{"compound": "an extra Zn atom in amorphous LaAlO3", "system": "charge +1, Fermi level at mid-gap, mean over cells' lowest sites", "method": "HSE06 on r2SCAN geometries", "remark": "not checked against measurements; a learned potential made the glass", "solution energy relative to a free Zn atom [eV]": -0.07}